Simulation summary

Formula & System & Functional & Remark & Result \\
\hline
α-cristobalite SiO2(101) with 4.9 single silanols per nm² & band of the torsion of OH bonded to Si (2 modes per cell) at the reacting site after the step O-H* + MoCl5 → O-MoCl4* + HCl, 1.6 nm² cell & PBEsol & not checked against measurements; the product may have lower forms; less sure, as it couples to atoms that were held & I$_{IR}$ per cell (E ⊥ surface) 7.1 km/mol \\
β-Si$_3$N$_4$(0001) covered with NH$_2$ (6.0 nm⁻²) and NH (6.0 nm⁻²) & band of the C-C stretch of CH bonded to two C and Ru (the lower in wavenumber of 2 such; one mode per cell) at the reacting site after the step N-H* + RuCp2 → N-Ru(C5H5)* + CpH, 1.5 nm² cell & rev-vdW-DF2 & not checked against measurements; the product may have lower forms & I$_{IR}$ per cell (E ⊥ surface) 8.8 km/mol \\
Si(100)-(2×1):H with one H bonded to each Si of every dimer & band of the Si-H stretch of SiH bonded to three Si (3 modes per cell) at the reacting site before the step Si-H* + Hf(NEt2)4 → Si-Hf(NEt2)3* + HNEt2, 1.2 nm² cell & PBEsol & not checked against measurements; rough, from few k-points & in-plane IR intensity per cell (x + y) 56 km/mol \\
a-InGaZnO$_4$ (6.9 OH/nm²) & band of the O-H stretch of OH bonded to Ga (one mode per cell) at the reacting site after the step O-H* + O-AlCl2* → (O)2AlCl* + HCl (earlier: AlCl3 monomer binds at O-H and loses Cl as HCl), 1.2 nm² cell & r2SCAN+rVV10 & not checked against measurements; one small patch, and a learned potential made the glass; other bonds also changed, which the equation doesn't show; the product may have lower forms & I$_{IR}$ per cell (E ⊥ surface) 9.8 km/mol \\
hydroxylated α-Al$_2$O$_3$(0001) surface with 15.3 bridging OH groups per nm² & band of the bend of CH bonded to two C and Ru (mixed with the C-C stretch of CH bonded to two C and Ru; the 3rd highest in wavenumber of 5 such; 2 modes per cell) at the reacting site after the step O-H* + RuCp2 → O-Ru(C5H5)* + CpH, 1.4 nm² cell & r2SCAN+rVV10 & not checked against measurements; the product may have lower forms & I$_{IR}$ per cell (E ⊥ surface) 0.2 km/mol \\
clean Ru(0001) & band of the in-plane vibration of H bonded to three Ru (2 modes per cell) at the reacting site before the step Cl* + H* → HCl (earlier: HCl dissociates at a bond to H), 1.0 nm² cell & rev-vdW-DF2 & not checked against measurements & I$_{IR}$ per cell (E ⊥ surface) 0.0 km/mol \\
clean Ir(111) & band of the C-C stretch of CH3 bonded to C (2 modes per cell) at the reacting site before the step ZnEt* → Zn* + Et* (earlier: ZnEt2 dissociates at its bond to Et), 1.0 nm² cell & PBEsol & not checked against measurements & I$_{IR}$ per cell (E ⊥ surface) 5.5 km/mol \\
hydroxylated monoclinic HfO2(-111), with 2.3 terminal OH and 2.3 bridging OH per nm² & band of the C-H stretch of CH3 bonded to Al and Hf (the higher in wavenumber of 2 such; one mode per cell) at the reacting site after the step O-H* + AlMe3 → O-AlMe2* + CH4, 1.3 nm² cell & rev-vdW-DF2 & not checked against measurements; the product may have lower forms & I$_{IR}$ per cell (E ⊥ surface) 13 km/mol \\